Computed values

Crystal, Symmetry, System, Functional, Result, observed
Ir2In2B, C2/m, -, r2SCAN, density of states within about 0.4 eV of the Fermi level 0.306 states/eV per atom, -
SrAg2GaSi, C2, -, HSE06, density of states within about 0.4 eV of the Fermi level 0.335 states/eV per atom, -
Sn2Ge5C, Cmm2, -, PBEsol, density of states within about 0.4 eV of the Fermi level 0.194 states/eV per atom; shear modulus (Hill average) 36.39 GPa; Young's modulus (Hill average) 93.18 GPa; highest zone-centre vibration of the computed cell 485.1 cm⁻¹; Poisson's ratio (Hill average) 0.280; Vickers hardness (empirical estimate) 5.496 GPa, -
CuAu-I-type PtMn, -, +0.75% biaxial strain in the (110) plane, PBEsol+SOC, "density of states within about 0.4 eV of the Fermi level 0.585 states/eV per atom; largest spin moment on one atom 3.635 μB; largest orbital moment on one atom, in size 0.036 μB", "unstrained PtMn (P4/mmm): ordered moment 4.3 μB (for Mn, neutron diffraction)"
In2AlBSb4, P-42m, -, LDA, density of states within about 0.4 eV of the Fermi level 0.093 states/eV per atom, -
La4AuAl, P4/mmm, -, PBEsol, density of states within about 0.4 eV of the Fermi level 1.055 states/eV per atom, -
Fe2PdPtNi4B4, Amm2, -, MS1, density of states within about 0.4 eV of the Fermi level 0.626 states/eV per atom; spin polarisation near the Fermi level -21.04 %; largest spin moment on one atom 2.528 μB, -
antiperovskite La3InN, Pm-3m, -, HSE06, density of states within about 0.4 eV of the Fermi level 0.378 states/eV per atom; highest zone-centre vibration of the computed cell 337.6 cm⁻¹, -